Calculated properties

crystal; space group; system; method; remark; result
AgCuSc2Se4; I-4, No. 82; P = 4 GPa; PBE0-1/3; -; cell volume per atom 25 Å3/atom
YScAg2; P4/mmm, No. 123; -; HSE06 hybrid DFT; -; cell volume per atom 22 Å3/atom
Na3Ba2CaP2As; Amm2; -; DFT (PBEsol); doubtful; "mean clamped-ion dielectric constant 8.966; zero-frequency electronic refractive index (directional average) 2.994"
Mn2CoMoO6; R3, No. 146; -; MACE-MPA-0 (machine-learned potential); doubtful: it relaxed to a cell whose proportions differ from the given one's by over 8%; cell volume per atom 12 Å3/atom